PtRhMo$_{2}$ (P4/mmm, tetragonal), neutral $\mathrm{Pt_{Mo}}$, 32 atoms per supercell by rev-vdW-DF2 => density of states within about 0.4 eV of the Fermi level 0.808 states/eV per atom
InPtRhSc(100) surface (I$\bar{4}$m2, tetragonal), 12.8 Å thin film by r²SCAN+D3(BJ)-ATM => work function 4.0 eV